Simulation summary

1. WTaTe4 (P-6m2): rev-vdW-DF2 DOS within ~0.4 eV of E<sub>F</sub> 0.445 states/eV per atom, Hill shear modulus 27.64 GPa, isotropic Young's modulus in the Voigt–Reuss–Hill (VRH) scheme 67.06 GPa, elastic stiffness coefficient c<sub>11</sub> 116.2 GPa, elastic stiffness coefficient c<sub>12</sub> 33.23 GPa, elastic stiffness coefficient c<sub>13</sub> 12.85 GPa
2. InGa<sub>2</sub>PSb<sub>2</sub> (Imm2), V<sub>Ga</sub><sup>×</sup> center (next to 2 P and 2 Sb), 30 atoms per supercell, pure elements as reference: PBE+D3(BJ) (remark: doubtful: it includes the strain energy of another functional's geometry) E<sub>f</sub> 2.1 eV
3. Ni2SbPS6 (P31m): rev-vdW-DF2 (remark: doubtful: the moment doesn't fit the electron count, so bands are partly filled on this k-mesh) maximum local spin moment 0.552 μB
4. Ge<sub>2</sub>SbAlSe<sub>5</sub> (P3m1): HSE06 calculated lowest direct bandgap 0.902 eV
5. Ti<sub>2</sub>InC (P6<sub>3</sub>/mmc), (11-20) surface plane, film thickness 4.7 Å: PBEsol DOS within ~0.2 eV of E<sub>F</sub> 0.855 states/eV per atom
6. Sc2Al3In3O12 (R3): PBE CBM effective mass 0.35 m₀
7. ordered GaP<sub>0.5</sub>As<sub>0.5</sub> (C2), V<sub>P</sub><sup>×</sup> center (site 1 of 3), 36 atoms per supercell, pure elements as reference: PET-OMat-S (machine-learned potential) E<sub>f</sub> 3.1 eV
8. Zr4Nb2C3N3 (P-3m1), P substituting for C (next to 6 Zr), 11.1% P: LDA (VWN) DOS within ~0.4 eV of E<sub>F</sub> 0.303 states/eV per atom
9. ordered ReSi<sub>0.5</sub>Ge<sub>0.5</sub> (P2<sub>1</sub>), (100) surface plane, film thickness 4.9 Å: PBE specific surface energy 1.6 J m-2
10. In<sub>5</sub>AlP<sub>6</sub> (Pm): PBE mean nearest-neighbour (NN) distance of indium for a coordination number of 4 2.570 angstrom
11. HfSnS<sub>2</sub>Se<sub>2</sub> (P3m1), Sn<sub>S</sub><sup>×</sup> center (next to 3 Sn), 24 atoms per supercell, pure elements as reference: MACE-MPA-0 (machine-learned potential) (remark: doubtful: it includes the strain energy of another functional's geometry) E<sub>f</sub> 1.9 eV
12. ilmenite sodium bismuthate(V) (R-3), (11-20) surface plane, film thickness 8.4 Å: r2SCAN+rVV10 E<sub>vac</sub> − E<sub>VBM</sub> 7.2 eV
13. ordered Sn<sub>0.5</sub>Ge<sub>0.5</sub> (P6<sub>3</sub>mc), (10-10) surface plane, d<sub>slab</sub> = 3.7 Å, hydrogen termination: LDA calculated lowest direct bandgap 1.240 eV
14. Al4PAs3 (Amm2): PBEsol calculated maximum gap around the Fermi energy 1.179 eV, calculated energy gap between occupied and unoccupied states 1.179 eV
15. MgZr<sub>2</sub>O<sub>5</sub> (Cmcm): HSE06@PBE calculated lowest direct bandgap 6.558 eV
16. Si<sub>4</sub>Ge<sub>3</sub>C (P-43m), B<sub>Ge</sub> center, 1 out of 12: PBEsol (remark: doubtful) DOS within ~0.4 eV of E<sub>F</sub> 0.169 states/eV per atom
17. TiSe<sub>2</sub>O<sub>6</sub> (P2<sub>1</sub>/c), Ta<sub>Ti</sub> center, 1 out of 4: PBEsol (remark: doubtful) total spin moment m<sub>s</sub> of the cell 0.268 μB, maximum local spin moment 0.168 μB
18. rubidium hexafluorozirconate (Rb<sub>2</sub>ZrF<sub>6</sub>) (P-3m1): GW (G₀W₀@PBE) calculated band gap 11.0 eV
19. Sc<sub>2</sub>GaN<sub>3</sub> (P-3m1), Al<sub>Ga</sub> center, 1 out of 4: HSE06 calculated maximum gap around the Fermi energy 1.765 eV, calculated energy gap between occupied and unoccupied states 1.765 eV
20. ordered GeTe<sub>0.5</sub>S<sub>0.5</sub> (Pm): MACE-MPA-0 (machine-learned potential) average volume per atom 25 Å³/atom
21. β-TaNO (P21/c), (001) surface, 10.1 Å film: LDA conduction band minimum below the vacuum level 5.5 eV
22. ordered Hf<sub>0.125</sub>Zr<sub>0.875</sub>N (C2/m), Pb<sub>Zr</sub> center (site 2 of 4), 1 out of 14: r²SCAN lattice constant a 11.30 angstrom, unit-cell parameter b 6.542 angstrom, c lattice constant 5.658 angstrom, average bond length at the dopant site (6 nearest neighbors) 2.481 angstrom, volumetric strain based on volume per atom 2.635 %
23. TiW (P2<sub>1</sub>/m): PBEsol DOS within ~0.2 eV of E<sub>F</sub> 1.186 states/eV per atom, average v<sub>F</sub> 3.356 10⁵ m/s
24. ordered Zr<sub>0.5</sub>Ti<sub>0.5</sub>Si (P2<sub>1</sub>/m), (100) surface plane, film thickness 15.4 Å: r²SCAN (remark: doubtful: it includes the strain energy of another functional's geometry) specific surface energy 1.9 J m-2